Crystal  Symmetry  Case  Method  Remark  Result  expt.
FeSbSe  P21/c  -1.2% biaxial strain in the (001) plane  r2SCAN meta-GGA  -  lattice constant a 6.128 Å; lattice constant b 6.023 Å; lattice constant c 6.222 Å; density 8.062 g/cm³; mean distance to the nearest neighbour 2.376 Å; shortest distance from Fe to its first shell of neighbours 2.304 Å  unstrained FeSbSe (arsenopyrite type, P21/c): density 7.65 g/cm³ (298 K, X-ray density)
AlSiO3  P-31m  -  r2SCAN meta-GGA  doubtful  electron effective mass 2.43 m_e  -
Ga2S2Te  I41md, No. 109  uniaxially strained by +1% along [100], zero transverse strain  GGA-PBEsol  doubtful  hole mass (harmonic mean over directions) 0.517 m_e  -
TaMnNi2  P4/mmm  -  MS1  -  magnetic moment 0.47 μB/atom  -
InAl3Sb2As2  R3m, No. 160  -  HSE06 hybrid DFT  -  lattice constant a 4.247 Å; lattice constant c 41.95 Å; density 4.478 g/cm³; mean distance to the nearest neighbour 2.564 Å; shortest distance from Al to its first shell of neighbours 2.466 Å; longest distance from Al to its first shell of neighbours 2.667 Å  -
V8Ni  I4/mmm, No. 139  -  OFR2  -  density of states within about 0.2 eV of the Fermi level 1.032 states/eV per atom  -
In3NAs2  Imm2, No. 44  -  r2SCAN meta-GGA  -  volume 23.5 Å³/atom  -
Nb6AlPb  Pm-3  -  r2SCAN meta-GGA  -  volume 18.3 Å³/atom  -
Co2Hf3Si4  C2/m, No. 12  -  PET-OMat-S (machine-learned potential)  without LO-TO splitting  highest zone-center phonon 437 cm-1  -
Sn8GePb7  P-4, No. 81  at 1 GPa  r2SCAN meta-GGA  -  density of states within about 0.4 eV of the Fermi level 0.155 states/eV per atom  -
SrZrSe3  Pnma, No. 62  -  GLLB-SC  -  electron effective mass 0.58 m_e  -
Cu2CdSiS4  I-42m, No. 121  -  evGW@r²SCAN  -  calculated band gap 2.00 eV  Cu2CdSiS4 (wurtz-stannite, Pmn21): band gap 2.45 eV (300 K, indirect)
Hg2Tl4SeS  P2/m  -  MACE-MPA-0 (machine-learned potential)  doubtful: it relaxed to a cell whose proportions differ from the given one's by over 8%; without LO-TO splitting  highest zone-center phonon 176 cm-1  -
ScPO4  Cmcm, No. 63  -  HSE06 hybrid DFT  doubtful: it includes the strain energy of another functional's geometry  formation energy -3.09 eV/atom  -
Sb4Ta2O11  P-1  -  r²SCANh  -  calculated band gap 3.69 eV  -
Sr2VNbO6  C2/m  spins ferromagnetic  r2SCAN meta-GGA  doubtful  spin polarisation near the Fermi level 83.79 %; largest spin moment on one atom 1.579 μB  -
LiCaH3  Pm-3m, No. 221  -  SCAN  -  Poisson's ratio (Hill average) 0.097; longitudinal speed of sound in a polycrystal 8.426 km/s; transverse speed of sound in a polycrystal 5.630 km/s; elastic Debye temperature 868.7 K  -
KPbCoH6  Cm, No. 8  -  PBEsol+DMFT  -  largest lasting moment of a d shell in the paramagnet 0.026 μB; largest instantaneous moment of a d shell 1.231 μB  -
C10H10Cl4N2Pt  C2/m, No. 12  -  rVV10  doubtful  hole mass (harmonic mean over directions) 4.553 m_e  -
wurtz-kesterite Cu2ZnSiS4  -  uniaxial strain ∥ [100]: -1%  GGA-PBEsol  -  hole mass (harmonic mean over directions) 0.672 m_e; energy relative to the unstrained cell 0.870 meV/atom; uniaxial stress, positive in tension -1.508 GPa  -
Nb4HgC2As  P-6m2  -  r2SCAN meta-GGA  -  formation energy -0.62 eV/atom  -
C3H5P3O8  Cmc21, No. 36  -  HISS  -  calculated smallest direct gap 7.524 eV  -
TaW2Al6  C222  -  r2SCAN meta-GGA  -  volume 15.6 Å³/atom  -
Ni2Cu5  R-3m, No. 166  -  r2SCAN meta-GGA  -  volume 11.2 Å³/atom  -
In3Al3P4As2  P3m1, No. 156  +3% biaxial strain parallel to (0001), zero out-of-plane strain  DD-r²SCANH  -  calculated band gap 1.66 eV  -
Ba2SrAl2As4  C2/m  -  PET-MAD-S 1.6 (machine-learned potential)  -  bulk modulus 38 GPa  -
BaPd2Zn  Pmmn, No. 59  -  r2SCAN meta-GGA  -  formation energy -0.60 eV/atom  -
SiGe5N8  Pm, No. 6  +5.4% shear, axes [001] and [010]  mBJ  doubtful  hole mass (harmonic mean over directions) 4.808 m_e  -
face-centered cubic Rh  -  +2% equibiaxial strain in (110)  GFN1-xTB (tight binding)  -  energy relative to the unstrained cell 12.78 meV/atom; mean in-plane stress, positive in tension 5.983 GPa  -
calcite-type GaBO3  -  in the IrBO3 lattice  HSE06 hybrid DFT  -  mean distance to the nearest neighbour 1.520 Å; mean distance from the Ga site to its 6 nearest neighbours 2.049 Å  -
SrIn2O4  Ama2, No. 40  -  SevenNet-l3i5+D3(BJ) (machine-learned potential)  -  formation energy -1.85 eV/atom  -
Sc2PdSi2  C2/m, No. 12  -  GGA-PBEsol  -  volume 16.9 Å³/atom  -